With AM05, we obtain for the neutral Se vacancy in CaFeOSe (P21) (supercell of 32 atoms) a net spin moment of the cell of 0.000 μB and a largest spin moment on one atom of 3.218 μB.
Calculations on Pt substituting for Ag in AgBC4N4 (P-43m) (1 of 4 replaced) with r2SCAN yield a net spin moment of the cell of 1 μB and a largest spin moment on one atom of 0.469 μB.
With HSE06, we obtain for P substituting for V in paramontroseite VO2 (Pnma) (1 in 8) a net spin moment of the cell of 8 μB and a largest spin moment on one atom of 1.076 μB.
With mBEEF, we obtain for La substituting for Ca in CaInAlF6 (P312) (1 of 6 replaced) a net spin moment of the cell of 1.001 μB and a largest spin moment on one atom of 0.208 μB.
With SCAN, we obtain for a neutral Ne interstitial defect in BaOsTeO6 (P312) (supercell of 27 atoms) a net spin moment of the cell of 6 μB and a largest spin moment on one atom of 1.492 μB.
With r²SCAN+D3(BJ)-ATM, we obtain for Sb substituting for S (next to 1 Hg and 3 Zn) in Cd2HgZn3S6 (P3m1) (1 of 18 replaced) (remark: doubtful: the moment doesn't fit the electron count, so bands are partly filled on this k-mesh) a net spin moment of the cell of 0.556 μB and a largest spin moment on one atom of 0.141 μB.
Calculations on the neutral Mg vacancy in MgCd2HgS4 (P3m1) (supercell of 32 atoms) with rSCAN (remark: doubtful: the moment doesn't fit the electron count, so bands are partly filled on this k-mesh) yield a net spin moment of the cell of 1.645 μB and a largest spin moment on one atom of 0.301 μB.
Calculations on Co substituting for Mn (site 2 of 2) in CaMn2SnO6 (R3) (1 of 8 replaced) with PBEsol (remark: doubtful: the moment doesn't fit the electron count, so bands are partly filled on this k-mesh) yield a net spin moment of the cell of 29.41 μB and a largest spin moment on one atom of 3.682 μB.
With TASK, we obtain for Sb substituting for Pb (site 1 of 2) in KTlPb2Br6 (R3) (1 of 6 replaced) a net spin moment of the cell of 1 μB and a largest spin moment on one atom of 0.382 μB.
With BEEF-vdW, we obtain for Nb substituting for Bi in GeBi2Te4 (R-3m) (1 of 8 replaced) a net spin moment of the cell of 1.996 μB and a largest spin moment on one atom of 1.381 μB.
With PBEsol+SOC, we obtain for Al substituting for Tl in Na2TlFeO4 (P2/m) (1 in 4) a net spin moment of the cell of 0.008 μB, a largest spin moment on one atom of 3.880 μB and a largest orbital moment on one atom, in size of 0.027 μB.
Calculations on Cu substituting for Ni in CaNi2O5 (Cmcm) (25% Cu substitution) with MS-B86bl (remark: not the ground state; doubtful) yield a net spin moment of the cell of 5.674 μB.